formula  space group  functional  distance to the next valence band [eV]
CuBaSi$_2$P$_3$  #11  r2SCAN  0.63
alpha-Na$_2$S$_2$  -  r2SCAN  0.00